DFT results

We ran r²SCAN+rVV10 on the reaction O-WF5* + H2O → O-WF4(OH)* + HF (co-reactant's ligand exchange; following O-H* + WF6 → O-WF5* + HF; the grafted W is bonded to one O and one OH of the surface) on amorphous InGaZnO4 surface with an OH density of 6.9 nm⁻² (1.16 nm² surface cell) (remark: one patch of a glass that a learned potential made) and found that its difference in zero-point energy between the transition state and the adsorbed state is 0.01 eV, its ZPE contribution to the saddle-point energy relative to the separated reactants is 0.11 eV, its zero-point energy correction to the adsorption energy before reaction is 0.10 eV and its ZPE(separated products) − ZPE(separated reactants) is 0.01 eV. We ran r²SCAN+rVV10 on the etch step (*Si)2SiF2 + HF(g) + NH3(g) → (*Si)SiF3 + *SiH + NH3(g) (HF breaking the Si-Si back bond, with NH3 as the proton's relay; once the site has reacted with 1 HF) on (2×1)-reconstructed Si(100) carrying one H on every dimer atom (1.18 nm² surface cell) and found that its ZPVE correction to the activation barrier from the adsorbed state is -0.07 eV, its change in zero-point energy from the separated reactants to the transition state is 0.09 eV, its ΔZPE of co-adsorption of both reactants, pre-reaction is 0.16 eV and its ZPVE correction to ΔE_rxn (separated products relative to separated reactants) is 0.03 eV. We ran r²SCAN+rVV10 on the etch step (*O)2Si(OH)2 + H2O(g) + H2O(g) → (*O)Si(OH)3 + *OH + H2O(g) (H2O breaking the Si-O back bond, with a second H2O as the proton's relay; once the site has reacted with 1 H2O) on OH-terminated amorphous SiO2 (4.1 OH nm⁻²) (at the silicon atom originally bound to oxygen at 1.61, 1.63, 1.63 and 1.63 Å, with the 1.63 Å bond being cleaved, 1.45 nm² slab model) (remark: one patch of a glass that a learned potential made; one site of one small amorphous model; the surface is metastable, as it has a lower form) and found that its change in zero-point energy from the adsorbed reactant to the transition state is -0.02 eV, its vibrational zero-point correction to the saddle-point energy relative to the infinitely separated reactants is 0.20 eV, its zero-point correction ΔE_ZPE to the adsorption energy of the co-adsorbed reactant pair is 0.23 eV and its ΔE_ZPE (separated reactants → separated products) is 0.09 eV. We ran r²SCAN+rVV10 on the etch step (*N)2(*NH)Si(OH) + HCl(g) → (*N)2(*NH)SiCl + H2O(g) (HCl replacing OH) on β-Si3N4(0001) with 6.0 OH and 6.0 NH per nm² (1.50 nm² cell) (remark: the surface is metastable, as it has a lower form) and found that its change in zero-point energy from the adsorbed reactant to the transition state is 0.07 eV, its vibrational zero-point correction to the saddle-point energy relative to the infinitely separated reactants is 0.12 eV, its ZPE correction to the reactant adsorption energy is 0.05 eV and its ΔE_ZPE (separated reactants → separated products) is 0.03 eV. We ran r²SCAN+rVV10 on the reaction MoO2Cl* → MoO2* + Cl* (further dissociation; following MoO2Cl2 → MoO2Cl* + Cl*; the grafted Mo is bonded to two O of the surface) on bare (101) surface of anatase TiO2 (1.16 nm² surface cell) and found that its zero-point correction to the activation barrier is -0.01 eV and its ZPE(final state) − ZPE(initial state) is 0.00 eV. When the reaction OH* + CF3COOH → O2CCF3* + H2O (surface group's replacement) on hydroxylated monoclinic ZrO2(-111), with 4.5 bridging OH per nm² (1.33 nm² cell) is calculated with r²SCAN+rVV10 (remark: the saddle covers only a later part of the step), the zero-point vibrational correction to E_a, from the start of the path is 0.00 eV and the ZPE contribution to the saddle-point energy relative to the separated reactants is 0.01 eV. We ran r²SCAN+rVV10 on the reaction B(CH3)3(g) → B(CH3)2* + CH3* (dissociative adsorption) at two neighbouring top atoms (bare Si and bare Si) on otherwise H-covered 4H-SiC(0001) (0.98 nm² cell) and found that its difference in zero-point energy between the transition state and the adsorbed state is -0.04 eV. We ran r²SCAN+rVV10 on the reaction Si-H* + TiCl4 → Si-TiCl3* + HCl (ligand exchange on a hydrogen-ended surface) on H-terminated Si0.5Ge0.5(100)-(2×1) with one H per dimer atom (1.22 nm² surface cell) (remark: one random arrangement of the alloy) and found that its difference in zero-point energy between the transition state and the adsorbed state is -0.08 eV, its ZPE contribution to the saddle-point energy relative to the separated reactants is -0.07 eV, its zero-point energy correction to the adsorption energy before reaction is 0.02 eV and its ZPE(separated products) − ZPE(separated reactants) is -0.05 eV. We ran r²SCAN+rVV10 on the reaction ZnEt* → Zn* + Et* (further dissociation; following ZnEt2 → ZnEt* + Et*; the grafted Zn is bonded to three Mo of the surface) on bare Mo(110) surface (1.12 nm² surface cell) and found that its zero-point correction to the activation barrier is -0.06 eV and its ZPE(final state) − ZPE(initial state) is -0.07 eV. We ran r²SCAN+rVV10 on the reaction AsH3(g) + H* → AsH2* + H2(g) (exchange with a surface group; the molecule's H atom bonds to the surface group's H atom, and the rest of the molecule stays on the surface) at a surface P atom on H-covered GaP(001)-2×2 (one H per dimer, 1.18 nm² cell) and found that its difference in zero-point energy between the transition state and the adsorbed state is -0.06 eV, its ZPE contribution to the saddle-point energy relative to the separated reactants is -0.02 eV, its zero-point energy correction to the adsorption energy before reaction is 0.03 eV and its ZPE(separated products) − ZPE(separated reactants) is -0.12 eV. We ran r²SCAN+rVV10 on the etch step *AsH + HCl(g) → Cl (on 2 Ga) + *AsH-H (HCl splitting its H-Cl bond) on GaAs(100)-(2×2), ending in As dimers with one H each (1.28 nm² surface cell) and found that its ZPVE correction to the activation barrier from the adsorbed state is -0.08 eV, its change in zero-point energy from the separated reactants to the transition state is -0.05 eV, its zero-point correction to the adsorption energy before reaction is 0.03 eV and its ΔE_ZPE for the reaction, from isolated reactants to product is 0.04 eV. We ran r²SCAN+rVV10 on the reaction (O)2HfCl2* + H2O → (O)2HfCl(OH)* + HCl (co-reactant's ligand exchange; following O-H* + HfCl4 → O-HfCl3* + HCl and then O-H* + O-HfCl3* → (O)2HfCl2* + HCl; the grafted Hf is bonded to two O of the surface) on hydroxylated monoclinic HfO2(-111) surface with terminal and bridging OH densities of 2.3 and 2.3 nm⁻², respectively (1.31 nm² surface cell) (remark: the reference surface relaxed to a lower form; the saddle covers only part of the step) and found that its difference in zero-point energy between the transition state and the adsorbed state is -0.05 eV and its ZPE contribution to the saddle-point energy relative to the separated reactants is 0.06 eV. When the reaction N-H* + N-TiCl3* → (N)2TiCl2* + HCl (later ligand exchange; following N-H* + TiCl4 → N-TiCl3* + HCl; the grafted Ti is bonded to one N and two NH of the surface) on TiN(111), with a full layer of NH in the places of the next N (0.93 nm² cell) is calculated with r²SCAN+rVV10, the zero-point correction to the activation barrier (from an intermediate) is -0.10 eV and the change in the reaction energy on including ZPE, with the products fully separated is -0.11 eV. When the reaction O-H* + InCl3 → O-InCl2* + HCl (first ligand exchange) on hydroxylated rutile SnO2(110) with 4.7 terminal and 4.7 bridging OH groups per nm² (1.29 nm² surface cell) is calculated with r²SCAN+rVV10 (remark: other bonds change too; sensitive to the slab's thickness), the difference in zero-point energy between the transition state and the adsorbed state is -0.11 eV, the ZPE contribution to the saddle-point energy relative to the separated reactants is -0.10 eV and the ZPE(separated products) − ZPE(separated reactants) is -0.11 eV. We ran r²SCAN+rVV10 on the reaction SiH4(g) + Cl* → SiH3* + HCl(g) (exchange with a surface group; the two bonds swap partners) at a surface Ge atom on Cl-covered Ge(001)-2×1 (2.56 nm² cell) and found that its difference in zero-point energy between the transition state and the adsorbed state is -0.07 eV, its ZPE contribution to the saddle-point energy relative to the separated reactants is -0.02 eV, its zero-point energy correction to the adsorption energy before reaction is 0.05 eV and its ZPE(separated products) − ZPE(separated reactants) is -0.01 eV. When the reaction WCl4* → WCl3* + Cl* (further dissociation; following WCl5 → WCl4* + Cl*; the grafted W is bonded to four W of the surface) on bare W(110) surface (1.13 nm² surface cell) is calculated with r²SCAN+rVV10, the zero-point correction to the activation barrier is 0.00 eV. We ran r²SCAN+rVV10 on the reaction Cl* + SiH3* → SiH3Cl (ligand's removal by a reducing agent's fragment; following SiH3Cl → SiH3* + Cl*; the grafted Si is bonded to three Ru of the surface) on bare Ru(0001) surface (1.01 nm² surface cell) (remark: other bonds change too) and found that its zero-point vibrational correction to E_a, from the start of the path is -0.01 eV and its change in the reaction energy on including ZPE, with the products fully separated is 0.04 eV. We ran r²SCAN+rVV10 on the ligand transfer F* + AlCl(CH3)2 → Cl* + AlF(CH3)2, which hands Cl to a top Zn atom (originally bonded to 5 F) on ZnF2 surface with (110) orientation (1.65 nm² surface cell) and found that its ZPVE correction to the activation barrier from the adsorbed state is 0.00 eV, its change in zero-point energy from the separated reactants to the transition state is 0.07 eV and its zero-point correction to the adsorption energy before reaction is 0.07 eV. We ran r²SCAN+rVV10 on the ligand transfer O* + Hhfac → O-H* + hfac*, which hands hfac to a top Zn atom (originally bonded to 3 O) on pristine wurtzite ZnO(10-10) (1.34 nm² surface cell) (remark: the saddle covers only a later part of the step; the saddle may be that of another motion) and found that its zero-point vibrational energy correction to the reaction barrier from the path's starting geometry is 0.00 eV and its change in zero-point energy from the separated reactants to the transition state is 0.00 eV. When the etch step *OH + *OH → *O + H2O(g) (H2O forming from OH and a neighbouring OH; once the site has reacted with 2 HCl) on bare (100) surface of MgO (1.41 nm² surface cell) is calculated with r²SCAN+rVV10 (remark: the initial surface may have a lower form; the saddle covers only a later part of the step), the zero-point correction to the activation barrier is -0.03 eV.